DFT (PBEsol) run on MnAl12 in Im-3, Co substituting for Mn, 1 in 4 finished: average DOS within approximately ±0.4 eV of the Fermi level = 0.311 states/eV per atom
DFT (PBEsol) run on tetragonal PdFeMn₂Ti₄ in I4̄m2 finished: computed VBM–CBM gap = 0.00 eV
HSE06 hybrid DFT run on monoclinic VHf₃O₈ in C2/m, neutral O-site vacancy (site 3 of 3), 36-site supercell (remark: doubtful) finished: computed width of the largest electronic gap close to EF = 1.798 eV
HSE03 run on monoclinic RhNb in P2₁/m, (010) surface plane, thickness t = 13.6 Å finished: computed VBM–CBM gap = 0.00 eV; vs expt.: bulk RhNb (L1_0, P4/mmm): band gap = 0 eV (a metal, no gap)
DFT-LDA run on Mg3Zn2Sn in P4/mmm finished: average DOS within approximately ±0.2 eV of the Fermi level = 0.380 states/eV per atom
DFT (PBEsol) run on CaMgSc2Zn4 in R-3m finished: bulk modulus B = 62 GPa
BEEF-vdW run on MgLa2CoC in P4/mmm, Si substituting for C, 1 in 6 finished: average DOS within approximately ±0.4 eV of the Fermi level = 0.757 states/eV per atom
DFT-LDA run on rhombohedral TiLaO₃ in R3̄c, Cl incorporated on the O sublattice, substitution level 1/18 finished: average DOS within approximately ±0.4 eV of the Fermi level = 0.511 states/eV per atom
r2SCAN meta-GGA run on Nb6Mo5Rh in C2/m, neutral Nb vacancy (next to 6 Mo and 2 Rh), 24-atom cell finished: average outward breathing displacement of the defect's nearest neighbours = -0.005 Å, maximum host-atom displacement = 0.072 Å
DFT (PBEsol) run on orthorhombic CoMoNbTi in Imm2 finished: average DOS within approximately ±0.2 eV of the Fermi level = 1.147 states/eV per atom, average Fermi velocity = 2.839 10⁵ m/s, VRH shear modulus G = 64.24 GPa, Hill-averaged Young's modulus = 174.3 GPa, polycrystalline Poisson's ratio ν (Hill average) = 0.357, aggregate compressional wave velocity VP = 5.867 km/s
r2SCAN meta-GGA run on tetragonal InZn₂La₂ in P4/mbm, neutral La self-interstitial, 30-site supercell (remark: doubtful: the result may have an error that comes from the set-up or the analysis) finished: maximum host-atom displacement = 2.683 Å
r2SCAN meta-GGA run on orthorhombic Ni₅Pd₂Co in Immm, (001) surface plane, thickness t = 15.0 Å finished: work function Φ = 4.52 eV
HISS run on hexagonal In₃Ir₂Sc₃ in P6̄2m, (101̄0) surface plane, thickness t = 19.2 Å (remark: doubtful) finished: average DOS within approximately ±0.2 eV of the Fermi level = 0.452 states/eV per atom
DFT (PBEsol) run on HfTiV2Se8, neutral Se vacancy (next to 2 Hf and 1 V) in a sheet, 36-atom cell (remark: doubtful) finished: work function Φ = 5.11 eV
HISS run on rhombohedral Ir₂Nb₃Ti₃ in R32, neutral Nb-site vacancy, 32-site supercell finished: average DOS within approximately ±0.4 eV of the Fermi level = 0.605 states/eV per atom
r2SCAN+rVV10 run on rhombohedral Pd₄Ti₃ in R3̄, Co incorporated on the Pd sublattice (8-fold site), substitution level 1/16 finished: energy of substitution = 0.50 eV
DFT (PBEsol) run on tetragonal VTi₂Zr in P4/mmm finished: average DOS within approximately ±0.4 eV of the Fermi level = 1.581 states/eV per atom
OFR2 run on AlB2-type MgB₂ in P6/mmm, Ni incorporated on the Mg sublattice, substitution level 1/8 finished: energy of substitution = 0.74 eV
HSE06 hybrid DFT run on orthorhombic Al₃In₃P₂As₄ in C222, neutral As on the Al site (next to 4 As), vs. pure elements, 24 atoms/cell (remark: doubtful: it includes the strain energy of another functional's geometry) finished: E_form = 2.87 eV
DFT-LDA run on MoPAs in C2/m (remark: doubtful: it includes the strain energy of another functional's geometry) finished: ΔEf = -0.45 eV/atom
HSE06 hybrid DFT run on hexagonal Co₃Ta in P6₃/mmc, (0001) surface plane, thickness t = 8.2 Å finished: net magnetization = 0.59 Bohr magnetons per atom
HSE06 hybrid DFT run on monoclinic HgAg₂SiSe₃Te in Cm, Br incorporated on the Se sublattice (site 2 of 2), substitution level 1/12 finished: energy of substitution = 0.34 eV
DFT (PBEsol) run on Ni4Zn, (110) film, about 12 Å thick ({210} on the underlying cubic axes) finished: average DOS within approximately ±0.2 eV of the Fermi level = 1.428 states/eV per atom, degree of spin polarisation around EF = -61.98 %, maximum site-projected spin moment = 0.556 Bohr magnetons
MACE-MPA-0 (machine-learned potential) run on tetragonal GaPt₇Ca₂Si₃ in I4̄m2, Hf incorporated on the Ca sublattice, substitution level 1/4 finished: energy of substitution = 0.48 eV
optB88-vdW run on TiAl2 in I41/amd finished: average DOS within approximately ±0.4 eV of the Fermi level = 0.462 states/eV per atom
DFT (PBEsol) run on orthorhombic Ge₃Si₂ in Imm2, neutral Ge-site vacancy (site 3 of 6), 30-atom supercell, Ge-rich conditions finished: E_form = 2.96 eV
DFT (PBEsol) run on wakefieldite (VYO₄) finished: ΔEf = -3.13 eV/atom
HSE06 hybrid DFT run on Sr2ZnPAs in Cmc21, (100) surface, 6.3 Å film finished: electron affinity (EA) = 3.07 eV
HSE06 hybrid DFT run on hexagonal AuCaP in P6₃/mmc, (112̄0) surface plane, thickness t = 4.2 Å finished: computed lowest direct bandgap = 1.522 eV
HSE06 hybrid DFT run on monoclinic BiMg₂Na₃O₆ in C2/m, neutral Mg-site vacancy, vs. pure elements, 36 atoms/cell (remark: doubtful: it includes the strain energy of another functional's geometry) finished: E_form = 10.06 eV
r2SCAN meta-GGA run on tetragonal Zr₄ScN₄ in I4/m, (001) surface plane, thickness t = 4.5 Å finished: γ_surf = 1.56 J m-2
r2SCAN-L run on HfSn2SiO8 in I-4m2, neutral Hf vacancy, 48-atom cell finished: net μ_spin per cell = 4.008 Bohr magnetons, maximum site-projected spin moment = 0.366 Bohr magnetons